Computed values

Crystal  Symmetry  System  Functional  Remark  Result  expt.
orthorhombic cesium osmium phosphide (Cs2OsP2)  Ibam  -  r²SCAN+rVV10  -  EFG Vzz (Os) -6.30 ×10²¹ V/m²; EFG asymmetry parameter η at the Os site 0.70  -
monoclinic (O2)RhF5  C2/m  -  r²SCAN+rVV10  -  Rh local moment 0.79 μ_B; O local moment -0.45 μ_B  -
Hf16.67O66.67Si16.67 glass  -  nickel replacing silicon, mean over sites  hybrid DFT (HSE06)  this method failed its lab check; a learned potential made the glass  Hubbard correlation energy U_eff of the center with charge -2 3.00 eV  -
monoclinic C10H10N2NiS8  P21/c  -  r²SCAN+rVV10 shifted to the HSE06 gap  -  α_dir(589 nm) 3.5 per μm  -
rhombohedral lanthanum iridium bromide (La2IrBr)  R-3m  193Ir Mössbauer spectrum  r²SCAN+rVV10  -  quadrupole splitting (QS) at the Ir site -2.41 mm/s; EFG Vzz (Ir) -15.6 ×10²¹ V/m²; EFG asymmetry parameter η at the Ir site 0.00  -
monoclinic AuGeP  C2  -  DFT (r2SCAN)  -  EFG Vzz (Au) 49.7 ×10²¹ V/m²; EFG asymmetry parameter η at the Au site 0.10; magnitude of CQ(Au) 657 MHz; highest Au NQR frequency 329 MHz  -
cubic La6CSb2  Fm-3m  -  r²SCAN+rVV10  -  cell volume per atom 28.7 Å³ per atom  -
tetragonal intermetallic Ti3VMn2  P4/mmm  -  DFT (r2SCAN)  -  Ti 3d partial density of states at the Fermi level per eV per Ti atom 0.85; V 3d partial density of states at the Fermi level per eV per V atom 0.68; Mn 3d partial density of states at the Fermi level per eV per Mn atom 0.99  -
tetragonal intermetallic SrIrPtGa2  P4/nmm  -  DFT (r2SCAN)  -  magnitude of CQ(Ir) 254 MHz; highest Ir NQR frequency 127 MHz; EFG Vzz (Pt) 17.2 ×10²¹ V/m²; EFG asymmetry parameter η at the Pt site 0.00  -
hexagonal lanthanum iron cobalt boride (LaFeCo3B)  P6/mmm  -  r²SCAN+SOC  -  magnetocrystalline anisotropy coefficient -1.71 MJ/m³; magnetocrystalline anisotropy energy -0.21 meV per magnetic atom  -
FeRuTe4  P2/m  electrons  HSE06+SOC  -  Seebeck coefficient S at T = 300 K and doping concentration 1e+18 cm⁻³ -543 μV K⁻¹; Seebeck coefficient S at T = 300 K and doping concentration 1e+19 cm⁻³ -350 μV K⁻¹; Seebeck coefficient S at T = 300 K and doping concentration 1e+20 cm⁻³ -189 μV K⁻¹; Seebeck coefficient S at T = 300 K and doping concentration 1e+21 cm⁻³ -89 μV K⁻¹  -
GaN/InxAl1−xN (x = 0.1875) heterojunction, pseudomorphic on GaN(10−10)  -  -  HSE06+SOC  this method failed a lab check: barrier for holes  VBO (first layer relative to the second layer) 0.378 eV  -
amorphous Si3N4  -  Ru on Si's site  hybrid DFT (HSE06)  this method missed its lab check in oxides; a learned potential made the glass  σ[ε_vert(+1→0) − E_VBM] over sites 0.52 eV; σ[ε_vert(0→+1) − E_VBM] over sites 0.07 eV; σ[ε_vert(0→-1) − E_VBM] over sites 0.30 eV; σ[ε_vert(-1→0) − E_VBM] over sites 0.45 eV; σ[ε_vert(-1→-2) − E_VBM] over sites 0.50 eV  -
orthorhombic intermetallic TaNbRuPt  Pmmm  -  DFT (r2SCAN)  -  EFG Vzz (Pt) 2.24 ×10²¹ V/m²; EFG asymmetry parameter η at the Pt site 0.48  -
triclinic sodium gadolinium fluoride (Na3GdF7)  P1  -  DFT (r2SCAN)  -  effective mass of electrons along the ab-plane normal 1.4 m₀  -
hexagonal lanthanum platinum gold boride (LaPt3AuB)  P6/mmm  -  DFT (r2SCAN)  -  EFG Vzz (Pt) -14.6 ×10²¹ V/m²; EFG asymmetry parameter η at the Pt site 0.98; EFG Vzz (Au) -25.5 ×10²¹ V/m²; EFG asymmetry parameter η at the Au site 0.00; magnitude of CQ(Au) 338 MHz; highest Au NQR frequency 169 MHz  -
NiIr  C2/m  -  r²SCAN+SOC  -  orbital magnetic moment of nickel with spins along [−0.38 0 1] 0.028 μ_B; orbital magnetic moment of iridium with spins along [−0.38 0 1] 0.021 μ_B; orbital magnetic moment of nickel with spins along the b axis 0.002 μ_B; orbital magnetic moment of iridium with spins along the b axis 0.025 μ_B  -
rhombohedral calcium indium phosphide (CaIn2P2)  R-3m  -  HSE06+SOC  -  intrinsic electrical conductivity divided by the relaxation time at 900 K 0.0072 ×10¹⁸ per Ω m s  -
HfFeGe  I4/mmm  -  r²SCAN+SOC  -  local orbital moment on Fe for spin quantisation along the c axis 0.064 μ_B; orbital moment of Hf for a-axis magnetisation -0.021 μ_B  -
triclinic C10H16Eu2Mo4N2O22  P1  -  r²SCAN+U+rVV10  -  magnetization M 0.11 μ_B/atom  -
monoclinic intermetallic Sr3PtAu  P21/c  197Au Mössbauer spectrum  DFT (r2SCAN)  -  quadrupole splitting (QS) at the Au site -1.26 mm/s; EFG Vzz (Au) -11.5 ×10²¹ V/m²; EFG asymmetry parameter η at the Au site 0.45  -
orthorhombic intermetallic HfMnIr2  Pmmm  193Ir Mössbauer spectrum  DFT (r2SCAN)  -  quadrupole splitting (QS) at the Ir site 2.03 mm/s; EFG Vzz (Ir) 11.5 ×10²¹ V/m²; EFG asymmetry parameter η at the Ir site 0.96  -
Sr2CuO2Cl2  I4/mmm  -  DFT (r2SCAN)  -  vibrational free energy F_vib at T = 298 K -3 meV per atom  -
hexagonal intermetallic La3IrAl3Sn2  P-62m  -  DFT (r2SCAN)  -  magnitude of CQ(Ir) 42.3 MHz; highest Ir NQR frequency 21.1 MHz  -
tetragonal ordered CaSe0.75S0.25  P4/mmm  -  r²SCAN+rVV10 and r²SCAN  -  hole effective mass including the polaron correction 0.99 m₀  -
monoclinic aluminum vanadium oxide (AlVO3)  P21/m  -  r²SCAN+SOC  -  magnetocrystalline anisotropy coefficient 0.078 MJ/m³; magnetocrystalline anisotropy energy 0.026 meV per magnetic atom  -
Sr2NiRh  Amm2  -  DFT (r2SCAN)  -  antiferromagnetic-to-paramagnetic transition temperature 106 K  -
o-HfO2  Pca21  ruthenium replacing hafnium, in the growth that favours it most  r²SCAN with HSE06 band edges  -  formation energy (charge -4, Fermi level at VBM) 17.64 eV  -
cubic ordered Ba0.5Sr0.5TiO3  Fm-3m  on the r2SCAN structure  evGW0  -  computed band gap 3.66 eV  Ba0.5Sr0.5TiO3 (alloy, Pm-3m): optical gap 3.05 eV (film, spin-coated at 5500 rpm on Si(100), annealed 850 C, reflectance Tauc plot)
rhombohedral indium telluride (InTe)  R-3m  fluorine replacing tellurium  DD-RSH-CAM  -  E(1+/1−) - E_VBM 0.41 eV; E_CBM - E(1+/1−) 0.76 eV  -
GeTe(100) [Fm-3m] deposited on Pb2ZrTiO6(110) [I4mm] [perovskite (100)]  -  -  r²SCAN+rVV10 with HSE06 band edges  -  VBO (film relative to the substrate) 2.64 eV; CBO (film relative to the substrate) -0.21 eV  -
orthorhombic iridium indium boride (Ir2InB2)  Fddd  193Ir Mössbauer spectrum  DFT (r2SCAN)  -  quadrupole splitting (QS) at the Ir site 4.95 mm/s; EFG Vzz (Ir) 32.1 ×10²¹ V/m²; EFG asymmetry parameter η at the Ir site 0.00  -